r2SCAN gives an O atom (bonded to 1 In, 1 Ga and 1 Zn; 2.85 Å from the defect) at interstitial H (charge -1; as H on metal; nearest metals Zn at 1.8 Å, In at 2.0 Å, Zn at 2.1 Å, Ga at 3.1 Å and Ga at 3.4 Å) in amorphous InGaZnO$_{4}$ cooled from the melt at 3 K/ps (remark: such values missed their lab check; a learned potential made the glass; usually not the lowest form at this charge; includes a lasting rearrangement of the glass) a C_Q(¹⁷O) of -4.00 MHz and a quadrupole asymmetry parameter η of 0.70.

LAK on r2SCAN geometries gives an O atom (bonded to 1 Ga and 3 Zn at 1.82 to 2.22 Å) in a-In–Ga–Zn–O with cation ratio In:Ga:Zn = 1:1:2 (pristine, quenched model 4) (remark: such values missed their lab check; a learned potential made the glass) a C_Q(¹⁷O) of -2.45 MHz.